Computed values

| Crystal | Symmetry | System | Method | Remark | Result |
|---|---|---|---|---|---|
| Hf₂InN | R3m, rhombohedral | - | r²SCAN+D3(BJ)-ATM | - | DOS near EF (about ±0.4 eV) 0.345 states/eV per atom |
| FePt₄ | I4/m, tetragonal | (100) surface plane, 6.1 Å film | PBEsol+DMFT | - | max. long-lived d moment (PM state) 3.031 Bohr magnetons; max. instantaneous d moment 3.146 Bohr magnetons |
| I₄InK₂Na | P2/m, monoclinic | - | HSE06 | - | lattice parameter a 8.520 Å; lattice constant b 4.926 Å; cell parameter along the c axis 8.591 Å; cell angle beta (conventional cell) 109.3 ° |
| YbFe4Ge2 | P42/mnm | (100) surface, 10.6 Å film | HSE06 | doubtful: it includes the strain energy of another functional's geometry | surface energy 1.37 J m-2 |
| CoIr₄ | I4/m, tetragonal | - | SevenNet-l3i5 (machine-learned potential) | - | volume per atom 13.9 Å^3/atom |
| YPd2Au8 | C2/m | (100) surface, 21.6 Å film | r²SCAN+rVV10+SOC | doubtful: it includes the strain energy of another functional's geometry | surface energy 1.55 J m-2 |
| AcNaPb₂S₄ | I4̄m2, tetragonal | - | PBEsol | - | formation energy -1.18 eV per atom |
| Pd8SnSb2 | C2/m | - | PBEsol | - | lowest ω_opt(Γ) (< 0 if imaginary) 56.57 cm-1 |
| Al₃Ga₃Mn₂ | C222, orthorhombic | - | PBEsol | doubtful: two programs disagree under PBEsol | bulk elastic modulus 116 GPa |
| AsP₂Sr | P1̄, triclinic | - | r2SCAN | - | bulk elastic modulus 48 GPa |
| zirconium tungstate | C2/c, monoclinic | - | B3PW91 | - | median optical transition energy E_med 9.040 eV |
| LaYAgCu | P4mm | - | r2SCAN | - | lattice parameter a 3.600 Å; cell parameter along the c axis 7.403 Å |
| Al₇AsP₃Sb₃ | R3m, rhombohedral | N_P (site 2 of 3), 1 in 9 | r²SCAN50 | - | theoretical largest eigenvalue gap in the neighborhood of the Fermi level 2.052 eV; theoretical E_LUMO − E_HOMO 2.052 eV |
| C₂InNb₄Se | P6̄m2, hexagonal | (112̄0) surface plane, 4.8 Å film | HSEsol | - | DOS near EF (about ±0.2 eV) 0.326 states/eV per atom |
| C₄Si₂TiW | P3m1, trigonal | - | PBEsol | - | formation energy 0.04 eV per atom |
| AuCIrSr₂ | P4/mmm, tetragonal | Ca_Sr, 1 in 12 | HSE06 | - | DOS near EF (about ±0.4 eV) 0.289 states/eV per atom |
| triiron aluminide | Fm3̄m, cubic | Cd_Fe (next to 8 Fe), 1 in 24 | r2SCAN | doubtful | energy of substitution 1.88 eV |
| InIr₂Sc₄ | C2/m, monoclinic | - | LDA | - | DOS near EF (about ±0.4 eV) 0.627 states/eV per atom |
| O₃ScV | R3c, rhombohedral | - | r2SCAN | - | mass density 4.399 g/cm^3; mean NN distance 2.001 Å; lattice parameter a 5.193 Å; cell parameter along the c axis 13.96 Å; avg. distance from V to its 6 NNs 2.030 Å; avg. distance from Sc to its 6 NNs 2.130 Å |
| VNi14Ga | P4/mmm | neutral H interstitial, 32-atom cell | r2SCAN | doubtful | greatest distance moved by any host atom 0.037 Å |
| Mo₂Nb₃W | Cmmm, orthorhombic | (100) surface plane, 4.5 Å film | r2SCAN | - | mean NN distance 2.636 Å; film thickness (nucleus to nucleus) 2.822 Å; minimum interatomic distance 2.595 Å |
| AgCuSnTe₃ | P2₁/m, monoclinic | neutral Hᵢ, 24-atom cell, from the pure elements | PBEsol | - | defect formation enthalpy ΔHf 0.55 eV |
| CrRbSe₂ | R3m, rhombohedral | - | SCAN+rVV10 | - | net spin moment 0.75 μ_B/atom |
| NbS₆Sn₂ | R3̄, rhombohedral | neutral Liᵢ, 36-atom cell, from the pure elements | r2SCAN | doubtful: it includes the strain energy of another functional's geometry | defect formation enthalpy ΔHf -2.51 eV |
| dimanganese boride | I4/mcm, tetragonal | C_B, 1 in 8 | PBEsol | - | energy of substitution 1.64 eV |
| Ba5Ga | P4/mmm | - | PET-MAD-S 1.6 (machine-learned potential) | - | formation energy -0.14 eV per atom |
| Bi₃InO₆ | R3̄, rhombohedral | As_O (4-fold site), 1 in 24 | GW (G0W0@r²SCAN) | doubtful | theoretical largest eigenvalue gap in the neighborhood of the Fermi level 1.255 eV |
| BeS₃SeZn₃ | R3m, rhombohedral | - | HSE06 | - | mass density 4.121 g/cm^3; mean NN distance 2.235 Å; lattice parameter a 7.555 Å; cell parameter along the c axis 9.301 Å; avg. distance from Se to its 4 NNs 2.380 Å; avg. distance from S to its 4 NNs 2.301 Å |
| MoSe₈Ti₂Zr | C2/m, monoclinic | - | rVV10 | - | net spin moment 0.14 μ_B/atom |
| C₂OTi₃ | C2/m, monoclinic | (010) surface plane, 4.5 Å film | BEEF-vdW | doubtful: it includes the strain energy of another functional's geometry | surface energy 2.52 J m-2 |
| Co₂LaP₂ | P4/nmm, tetragonal | (100) surface plane, 8.0 Å film | SOGGA | doubtful | net spin moment 0.00 μ_B/atom |
| A15 NiV₃ | - | Zr_V, 1 in 24 | PBEsol | - | energy of substitution 0.72 eV |